MoNi7 intermetallic in Fm-3m (under biaxial strain of -4.5% in the (001) plane, other dimensions fixed) was studied in DFT (r2SCAN), where its magnetic moment equals 0.25 μ_B/atom.
Within HSE03, CaPdP in Pmc21 is found to have an atomic volume of 19.8 Å3/atom.
Within hybrid DFT (HSE06), ScRh4Ga3 intermetallic in R-3m is found to have a D(E) averaged from about 0.2 eV below to about 0.2 eV above E_F of 0.197 states/eV per atom, a Hill shear modulus of 89.19 GPa, a modulus of elasticity (Hill average) of 232.4 GPa, a C11 of 312.0 GPa, a C12 of 142.1 GPa and a C13 of 131.3 GPa.
Within DFT (r2SCAN), RuCu8 intermetallic in I4/mmm is found to have a crystal density of 9.530 g/cc, a mean nearest-neighbour distance of 2.522 Å, a cell parameter a of 7.653 Å, a c of 3.626 Å and a mean bond length between the Cu site and its 12 nearest neighbours of 2.553 Å.
Na2Mn3Cl8 in R-3m (spins up-up-down) was studied in PBEsol+SOC, where its magnetic moment equals 0.38 μ_B/atom.
Within DFT (PBEsol), TiSiGe in Fdd2 is found to have an atomic volume of 14.7 Å3/atom.
Zr2Ti3Cr intermetallic in R-3m was studied in DFT (PBEsol), where its atomic volume equals 17.5 Å3/atom.
FeRh4Si2 in R-3m was studied in DFT (LDA), where its ΔH_f equals -0.56 eV/atom.
Within DFT (PBEsol), URhGa intermetallic in P-62m is found to have an atomic volume of 17.8 Å3/atom.
Within PET-OMAD-S (machine-learned potential), Ge10SiC in Cm is found to have a Hill shear modulus of 44.15 GPa, a modulus of elasticity (Hill average) of 110.7 GPa, a VRH Poisson's ratio of 0.253, an empirically predicted hardness H_V of 6.666 GPa, a longitudinal sound velocity v_l (polycrystalline) of 5.072 km s⁻¹ and a v_t (polycrystal) of 2.915 km s⁻¹.
Pb3S2Br2 in C2/m was studied in DFT (PBEsol) (remark: doubtful), where its static ε_r equals 35.3.
A free-standing 2D crystal of MoWS3Se (+2% in-plane uniaxial strain perpendicular to the shortest lattice vector, other dimensions fixed) was studied in DFT (PBEsol) (remark: doubtful), where its E_vac − E_VBM equals 5.92 eV.
TaHfZr2C2N2 in C2/m was studied in SevenNet-0 (machine-learned potential), where its bulk elastic modulus equals 255 GPa.
Within DFT (r2SCAN), Ge13Si3 in R3m is found to have a ΔH_f of 0.01 eV/atom.
36H-SiC (+1.5% uniaxial strain parallel to [0001]) was studied in EDIP (force field), where its energy difference ΔE with respect to the unstrained lattice equals 2.957 meV/atom and its σ (uniaxial, tension positive) equals 6.086 GPa.
the tantalum niobium carbide Ta3NbC5 in Cm was studied in DFT (PBEsol), where its atomic volume equals 11.8 Å3/atom.